formula	space group	observed	theory	remark	result
calcium gold zinc silicide Ca₂Au₃ZnSi₄	P4̄m2	-	r2SCAN	-	imaginary dielectric function ε2 (interband only) at 3 eV 15; imaginary dielectric function ε2 (interband only) at 5 eV 7.5
HfTiNb2	F-43m	-	r2SCAN	-	absorption cross section per unit volume of a small sphere in water from 400 to 700 nm 16 μm²/μm³; absorption cross section per unit volume of a small sphere in water from 700 to 1350 nm 4.8 μm²/μm³
BaH₄I₂O₁₀·2H₂O	C2/c	-	r2SCAN	-	shear modulus 17.8 GPa; Young's modulus (Y) 46.9 GPa; Poisson ratio (ν) 0.32; ρ 4.09 g/cm³; incompressibility K 42.9 GPa; universal elastic anisotropy (AU) 2.3
Ag₅Br₂F₅	P1̄	-	r2SCAN	-	average electron effective mass 2.90 m₀
HfAuZn intermetallic	P6̄m2	-	r2SCAN	-	absorption cross section per unit volume of a small sphere in water from 400 to 700 nm 16 μm²/μm³; absorption cross section per unit volume of a small sphere in water from 700 to 1350 nm 6.2 μm²/μm³
lanthanum gallium silicide La₆Ga₂Si	Immm	-	r2SCAN	-	average partial charge on lanthanum by Bader partitioning 0.85 e; average partial charge on gallium by Bader partitioning -1.50 e; average partial charge on silicon by Bader partitioning -2.08 e
tetragonal CePdAl₃	-	-	r2SCAN	-	DOS at the Fermi level 0.72 per eV per atom
RbGa₇ intermetallic	R3̄m	-	r2SCAN	-	calculated bandgap 0.00 eV
Bi₂Si₂O₇	C2/m	-	r2SCAN	elastically unstable	stiffness matrix element C11 293 GPa; stiffness matrix element C12 68.8 GPa; stiffness matrix element C13 104 GPa; stiffness matrix element C22 114 GPa; stiffness matrix element C23 90.5 GPa; stiffness matrix element C33 163 GPa
Ho₅Mg₂₄ intermetallic	I4̄3m	-	r2SCAN	-	imaginary dielectric function ε2 (interband only) at 3 eV 8.2; imaginary dielectric function ε2 (interband only) at 5 eV 2.7
Ca₃RhPd₂ intermetallic	Cmmm	-	r2SCAN	-	mean Bader atomic volume of calcium 13.1 Å³; mean Bader atomic volume of rhodium 28.6 Å³; mean Bader atomic volume of palladium 28.3 Å³
HfTiAl intermetallic	P6₃/mmc	-	r2SCAN	-	absorption cross section per unit volume of a small sphere in water from 400 to 700 nm 13 μm²/μm³; absorption cross section per unit volume of a small sphere in water from 700 to 1350 nm 4.3 μm²/μm³
potassium indium phosphide K₃InP₂	Ibam	density = 2.58 g/cm³ (orthorhombic, X-ray density)	r²SCAN+rVV10	-	shear modulus 11.4 GPa; Young's modulus (Y) 28.9 GPa; Poisson ratio (ν) 0.27; ρ 2.64 g/cm³; incompressibility K 20.3 GPa; universal elastic anisotropy (AU) 0.47
La₂ScCo₉ intermetallic	R3̄m	-	r2SCAN	-	mean Bader atomic volume of lanthanum 19.6 Å³; mean Bader atomic volume of scandium 11.5 Å³; mean Bader atomic volume of cobalt 14.4 Å³
cesium potassium lutetium fluoride Cs₂KLuF₆	I4/m	-	r2SCAN	-	5p-projected electron count per Cs site in the occupied bands 5.9; Cs 5p-band center vs. VBM (occupied states) -5.66 eV; 3p-projected electron count per K site in the occupied bands 6.0; K 3p-band center vs. VBM (occupied states) -10.02 eV; 5d-projected electron count per Lu site in the occupied bands 1.1; Lu 5d-band center vs. VBM (occupied states) -2.43 eV
B33 TiNi	-	-	r2SCAN	-	unsigned quadrupole coupling constant (QCC) of Ni 14.8 MHz; highest nuclear quadrupole resonance frequency of nickel 7.61 MHz